- ZnPd<sub>4</sub>Sr<sub>2</sub>Ge<sub>3</sub> (P-4m2): r2SCAN abs. cross section per particle volume (small sphere in water, 400–700 nm) 34 μm²/μm³, abs. cross section per particle volume (small sphere in water, 700–1350 nm) 5.3 μm²/μm³
- GaPt<sub>2</sub>Sr (R-3m): r2SCAN abs. cross section per particle volume (small sphere in water, 400–700 nm) 23 μm²/μm³, abs. cross section per particle volume (small sphere in water, 700–1350 nm) 4.3 μm²/μm³
- K2NiF4-type RuBa<sub>2</sub>O<sub>4</sub>: r2SCAN abs. cross section per particle volume (small sphere in water, 400–700 nm) 7.0 μm²/μm³, abs. cross section per particle volume (small sphere in water, 700–1350 nm) 12 μm²/μm³
- Al<sub>3</sub>Ta<sub>5</sub> (C2/m): r2SCAN abs. cross section per particle volume (small sphere in water, 400–700 nm) 12 μm²/μm³, abs. cross section per particle volume (small sphere in water, 700–1350 nm) 4.9 μm²/μm³
- PtTbP (P-6m2): r2SCAN abs. cross section per particle volume (small sphere in water, 400–700 nm) 17 μm²/μm³, abs. cross section per particle volume (small sphere in water, 700–1350 nm) 7.9 μm²/μm³
- ZrTe<sub>3</sub> (Cmcm): r²SCAN+rVV10 abs. cross section per particle volume (small sphere in water, 400–700 nm) 11 μm²/μm³, abs. cross section per particle volume (small sphere in water, 700–1350 nm) 4.6 μm²/μm³
- Mg7Ag2In (P3m1): r2SCAN abs. cross section per particle volume (small sphere in water, 400–700 nm) 10 μm²/μm³, abs. cross section per particle volume (small sphere in water, 700–1350 nm) 5.3 μm²/μm³
- AgZnGa5 (C2/c): r2SCAN abs. cross section per particle volume (small sphere in water, 400–700 nm) 4.9 μm²/μm³, abs. cross section per particle volume (small sphere in water, 700–1350 nm) 1.4 μm²/μm³
- Ga<sub>3</sub>Cu<sub>4</sub>NiY<sub>2</sub> (P-4m2): r2SCAN abs. cross section per particle volume (small sphere in water, 400–700 nm) 31 μm²/μm³, abs. cross section per particle volume (small sphere in water, 700–1350 nm) 3.9 μm²/μm³
- NiFe<sub>3</sub>Ti<sub>4</sub> (Pmmm): r2SCAN abs. cross section per particle volume (small sphere in water, 400–700 nm) 11 μm²/μm³, abs. cross section per particle volume (small sphere in water, 700–1350 nm) 5.0 μm²/μm³
- Sn<sub>4</sub>Ir<sub>3</sub> (R-3m): r2SCAN abs. cross section per particle volume (small sphere in water, 400–700 nm) 16 μm²/μm³, abs. cross section per particle volume (small sphere in water, 700–1350 nm) 6.1 μm²/μm³
- Zn<sub>3</sub>NiY<sub>4</sub> (P4/mmm): r2SCAN abs. cross section per particle volume (small sphere in water, 400–700 nm) 18 μm²/μm³, abs. cross section per particle volume (small sphere in water, 700–1350 nm) 8.6 μm²/μm³
- NbLuB<sub>4</sub> (P6/mmm): r2SCAN abs. cross section per particle volume (small sphere in water, 400–700 nm) 14 μm²/μm³, abs. cross section per particle volume (small sphere in water, 700–1350 nm) 4.8 μm²/μm³
- AlPdLaSi<sub>2</sub> (I-4m2): r2SCAN abs. cross section per particle volume (small sphere in water, 400–700 nm) 12 μm²/μm³, abs. cross section per particle volume (small sphere in water, 700–1350 nm) 5.5 μm²/μm³
- Ir<sub>2</sub>RhTi<sub>3</sub> (P4/mmm): r2SCAN abs. cross section per particle volume (small sphere in water, 400–700 nm) 9.0 μm²/μm³, abs. cross section per particle volume (small sphere in water, 700–1350 nm) 5.1 μm²/μm³
- W<sub>3</sub>VTa (Cmcm): r2SCAN abs. cross section per particle volume (small sphere in water, 400–700 nm) 11 μm²/μm³, abs. cross section per particle volume (small sphere in water, 700–1350 nm) 4.4 μm²/μm³